amorphous InGaZnO4 (cooled at 3 K/ps), O atom (bonded to 2 In, 1 Ga and 1 Zn; 2.89 Å from the defect) at interstitial H (charge -1; as H on metal; nearest metals Zn at 1.5 Å, Ga at 2.5 Å, Ga at 2.7 Å, In at 2.9 Å and Ga at 3.0 Å) by r2SCAN meta-GGA (remark: not checked against measurements; a learned potential made the glass; usually not the lowest form at this charge; includes a lasting rearrangement of the glass; without the cell's charged background, about 0.2 eV higher per unit of positive charge; with the core hole its sign may differ) → initial-state O 1s core-level binding energy shift relative to the O average in the defect-free film -0.04 eV, initial-state chemical shift of the O 1s XPS binding energy from the same atom's defect-free value -0.10 eV